Computed values

## SrCa₂BiN [P4/mmm]
r2SCAN+rVV10 results
modulus of elasticity in shear: 48.2 GPa
tensile modulus: 113 GPa
ν: 0.17
ρ: 5.23 g/cm3
bulk modulus B: 56.5 GPa
elastic anisotropy (universal index): 0.09

## Ag₃Mg₂USe₆ [C2/m]
r2SCAN shifted to the HSE06 gap results
index of refraction at 51° to the b-axis for a wavelength of 589 nm: 3.38
index of refraction at 40° to the b-axis for a wavelength of 589 nm: 3.52
index of refraction at 33° to the a-axis for a wavelength of 589 nm: 3.68

## ErCrTeO₆ [P3̄1c]
HSE06 hybrid DFT results
remark: 4f levels left out
calculated minimum direct band gap: 4.67 eV
bandgap calculated with spin–orbit coupling (SOC): 4.47 eV

## Zn(HSeO₃)₂ [P2₁/c]
r2SCAN shifted to the HSE06 gap results
direct absorption edge (α = 1 μm⁻¹): 6.16 eV
calculated absorption onset relative to the band gap: 0.27 eV
direct absorption edge (α = 10 μm⁻¹): 6.32 eV
direct absorption coefficient at 589 nm: 0.00 per μm
limiting efficiency of a 0.5-micrometre-thick solar cell based on the direct absorption spectrum: 0.0 %